1. single Ga atom on freestanding pristine monolayer InSe: HSE06+rVV10 on r2SCAN+rVV10 geometries (remark: the same calculation in r2SCAN+rVV10 missed its lab check; may not be converged) depth of the deepest binding site below the free-atom energy (positive if bound) 1.07 eV, E_TS (through-sheet penetration, free atom = 0) 0.07 eV
2. 4H-SiC(0001) with each outermost Si atom capped by a single OH, reaction O-H* + RuO4 → O-RuO3(OH)*, 0.98 nm² of surface per supercell: rev-vdW-DF2//r2SCAN+rVV10 (remark: not checked against measurements; on the hexagonally stacked one of this polytype's two terraces; the path was followed in a higher electronic state) reaction energy with the products still adsorbed, referenced to the separated reactants 0.88 eV
3. bare W(110) surface, tetrakis(dimethylamido)hafnium adsorbed on a full inhibitor layer of benzotriazole (bound by benzotriazole → C6H5N3*; 2.0 per nm²), less one molecule per cell,, 1.48 nm² of surface per supercell: r2SCAN+rVV10 (remark: not checked against measurements) adsorption energy for molecular (undissociated) adsorption, negative if favorable -2.44 eV
4. substitutional bismuth on an titanium site in a-Ti₄₂C₁₇N₄₁, average over sites: PBEsol on r2SCAN geometries (remark: not checked against measurements; a learned potential made the glass; some hops differ from the host atom's; sites were chosen for an easy hop of the host's atom) attractive interaction energy with a neighbouring Ti vacancy (negative if repulsive) 1.11 eV, relative activation energy for vacancy hopping vs Ti (barrier difference less binding) -1.88 eV
5. an antiparallel bilayer of MoSe2 on WSe2 in AbA CbC stacking, sites lettered from the bottom, anions in capitals, strained to a common lattice: rev-vdW-DF2 (remark: not checked against measurements) valence band edge E_v relative to the vacuum above the top surface -5.358 eV, E_C − E_vac,top -4.056 eV
6. gas-phase reaction Si(nPr)Cl3 + NH3 → Si(nPr)Cl2(NH2) + HCl: ωB97M-V//PBE0-D3(BJ) 298 K reaction enthalpy 26.9 kJ mol⁻¹, ΔG_r at 298 K and 1 bar 26 kJ mol⁻¹, ΔG_r at 500 K and 1 bar 24 kJ mol⁻¹, ΔG_r at 700 K and 1 bar 22 kJ mol⁻¹
7. monoclinic InGaZnO₄ (space group P2/m), O vacancy defect adjacent to a Ga antisite on the Zn site (VO–GaZn), with an ordered cation distribution, O site with local environment 2 Ga + 2 Zn, mean neighbour distance 1.99 Å, net spin moment 1 μB when the charge is +2 and 0 μB when it is +1, in a metastable geometry when it is +2: HISS (remark: one charge is never the lowest (negative U); the pair isn't bound at some charges; such values missed their lab check) reorganisation energy λ for q = +2, starting at the q = +1 equilibrium geometry 1.48 eV, HR factor, q = +2, starting at the q = +1 geometry 68, effective mode energy in charge state +2, one-dimensional +2/+1 configuration coordinate 19 meV, reorganisation energy λ for q = +1, starting at the q = +2 equilibrium geometry 1.28 eV, HR factor, q = +1, starting at the q = +2 geometry 54, effective mode energy in charge state +1, one-dimensional +2/+1 configuration coordinate 20 meV
8. the gas-phase protolysis TaF5 + N2H4 → Ta(NH2NH)F4 + HF: CCSD(T)//ωB97X-D3(BJ) (remark: the same calculation in ωB97M-V missed its lab check on transition metals' reaction enthalpies) ΔH_r(T = 298 K) 21.3 kJ mol⁻¹